First-principles data

## Au4CuIn (space group #216)
HSE06 hybrid DFT results
calculated band gap: 0.00 eV

## Ca2CrO4 (space group #139), NSP calculation
MS1 results
cell volume per atom: 11.7 Å^3/atom

## Cs3K2AgSb2 (space group #166)
HSE06 hybrid DFT results
calculated minimum direct energy gap: 1.855 eV
hole conductivity effective mass (directional harmonic mean): 1.171 m_0

## TaNi7 (space group #12), magnetic moments reversed on every other (010) plane
DFT (PBEsol) results
average DOS within approximately ±0.4 eV of the Fermi level: 1.426 states/eV per atom
largest on-site spin moment: 0.000 μ_B
energy with respect to the ferromagnetically initialized state: -0.05 meV per Ni atom